1. Al3Fe6Si2V in Cmmm, No. 65, uniaxial strain ε = +1.6% along [001]: HSE minimum optical phonon frequency ω_min at the Γ point (imaginary modes negative) 216.1 cm^-1
2. BiLaO2S in I4mm, No. 107: r²SCAN minimum optical phonon frequency ω_min at the Γ point (imaginary modes negative) 77.33 cm^-1
3. SrPd2As2 in I4/mmm: GGA-PBEsol minimum optical phonon frequency ω_min at the Γ point (imaginary modes negative) 32.40 cm^-1
4. AsBa3H3Mg3N2 in R3, No. 146: HISS minimum optical phonon frequency ω_min at the Γ point (imaginary modes negative) 52.94 cm^-1